First-principles data

Q: What does DFT-r2SCAN give for NbZrCN [P4/nmm, no. 129]?
A: The r2SCAN resistivity of a square wire of width 8 nm at 300 K is 33.2 μΩ·cm.

Task: estimate the DFT-r2SCAN result for ScMg2AlB8 [P6/mmm].
Answer: r2SCAN resistivity of a square wire of width 8 nm at 300 K 19.1 μΩ·cm

Task: estimate the DFT-r2SCAN result for Mo2Tc [P-3m1].
Answer: r2SCAN resistivity of a square wire of width 8 nm at 300 K 30.5 μΩ·cm

Q: What does DFT-r2SCAN give for Ni2TiSc [P4/mmm, no. 123]?
A: The r2SCAN resistivity of a square wire of width 8 nm at 300 K is 35.7 μΩ·cm.

Q: What does DFT-r2SCAN give for Os3CrB8 [P63/mmc, no. 194]?
A: The r2SCAN resistivity of a square wire of width 8 nm at 300 K is 10.1 μΩ·cm.

Task: estimate the DFT-r2SCAN result for Be12Rh3NbLa2 [P6/mmm, no. 191].
Answer: r2SCAN resistivity of a square wire of width 8 nm at 300 K 21.7 μΩ·cm

Q: What does DFT-r2SCAN give for Cu2In3Al [P-4m2]?
A: The r2SCAN resistivity of a square wire of width 8 nm at 300 K is 16.9 μΩ·cm.

Q: What does DFT-r2SCAN give for Be2Pt2Na [I4/mmm, no. 139]?
A: The r2SCAN resistivity of a square wire of width 8 nm at 300 K is 37.1 μΩ·cm.